Task: estimate the r2SCAN+rVV10 result for a single Rh adatom at an A step (with a square microfacet) of Cu(111) (remark: the adatom is metastable, as it's lower once it enters or rearranges the surface).
Answer: energy at the lower step edge relative to the terrace -1.164 eV